{"compound": "low-density amorphous InGaZnO4 (4.75 g/cm³)", "system": "O atom (bonded to 2 In and 1 Ga; 2.94 Å from the defect) at an O vacancy (charge 0; the missing O was bonded to 2 Ga and 1 Zn; nearest metals Zn at 1.3 Å, Ga at 1.6 Å, Ga at 1.7 Å, Ga at 3.5 Å and In at 3.8 Å)", "method": "LAK on r2SCAN geometries", "remark": "such values missed their lab check; a learned potential made the glass", "quadrupole coupling C_Q of ¹⁷O [MHz]": 4.37}